Simulation summary

gaseous TeMe(NEt2), name: (diethylamido)(methyl)tellurium by PBE0-D3(BJ)//ωB97X-D3(BJ) (remark: not checked against measurements; an electronic state is unsure) => VDE of the anionic complex of weakly interacting fragments 2.06 eV